formula, symmetry, theory, remark, net magnetic moment μ [Bohr magnetons per atom]
NSeU, Cmce, r2SCAN, the magnetic order is undecided, 0.67
LiYSn, P63mc, optB86b-vdW, -, 0.00
H₂MnO₃, Cc, r2SCAN+U, -, 0.00
MoS₂, R3m, PBE, -, 0.00